1. NiFe, (101)-oriented film, ~10 Å slab cut parallel to {111} of the cubic parent structure, with Ru occupying the outermost Fe sites: DFT-PBEsol magnetic moment 1.22 μB per atom
2. D019 MoCo₃, (0001) facet, t_film = 8.2 Å: DFT-PBE magnetic moment 0.39 μB per atom
3. LaCeO₂Te [I4mm]: hybrid DFT (HSE06) magnetic moment 0.20 μB per atom
4. PdNi₃, (110)-oriented film, ~8 Å slab cut parallel to {111} of the cubic parent structure, with In occupying the outermost Pd sites: DFT-PBEsol magnetic moment 0.39 μB per atom
5. EuS (europium monosulfide) [Fm3̄m], (001) facet, t_film = 11.4 Å: DFT-PBE magnetic moment 3.48 μB per atom
6. TiLi [Pm3̄m]: DFT (r2SCAN) magnetic moment 0.56 μB per atom
7. Y2C, (11-20) film, about 7 Å thick, with Ti for the outermost Y: DFT-PBEsol magnetic moment 0.17 μB per atom
8. Fe₂O₃ (iron sesquioxide) [R3̄c]: WC magnetic moment 0.40 μB per atom; vs expt.: Fe2O3 (γ, spinel, Fd-3m): saturation moment per atom = 0.46 μB
9. CoAl, (100) film, about 8 Å thick (on the ordered crystal's own axes), with Ga for the outermost Al: WC magnetic moment 0.36 μB per atom
10. Nb₃Co₅Ni₃ [Cm]: DFT (LDA) magnetic moment 0.12 μB per atom
11. VO2 [Pnma], (010) surface, 7.6 Å film: DFT-PBEsol magnetic moment 0.33 μB per atom
12. FeCo2 [P-3m1], (0001) surface, 18.5 Å film: DFT-PBEsol magnetic moment 1.98 μB per atom
13. ZrV [Pm3̄m]: DFT-PBEsol magnetic moment 1.08 μB per atom
14. VFeBr6 [R3], sheet, 1 layer: rev-vdW-DF2 (remark: not the ground state) magnetic moment 0.77 μB per atom
15. CoAg [P6̄m2]: DFT-PBE magnetic moment 0.89 μB per atom
16. hcp Co [P63/mmc], (0001) surface, 10.1 Å film: DFT-PBE magnetic moment 1.69 μB per atom
17. CoAg₂Cu [P4mm]: DFT (LDA) magnetic moment 0.38 μB per atom
18. NiAg [Pm-3m], (110) surface, 12.7 Å film: DFT-PBEsol magnetic moment 0.17 μB per atom
19. Ce2Al2GeSi [Imm2]: DFT-PBE magnetic moment 0.31 μB per atom
20. BaCr₂As₂ [I4/mmm]: DFT (LDA) (remark: not the ground state) magnetic moment 0.82 μB per atom
21. CrI₂Cl, 2D sheet: DFT-PBE magnetic moment 0.75 μB per atom
22. L12 Fe₃Pt [Pm3̄m], (111) facet, t_film = 8.6 Å: DFT-PBE magnetic moment 2.21 μB per atom
23. IrCo₄ [C2/m], (001) facet, t_film = 16.1 Å: DFT-PBE magnetic moment 1.46 μB per atom
24. YNi₂Pt₃ [Cmmm]: DFT-PBEsol magnetic moment 0.03 μB per atom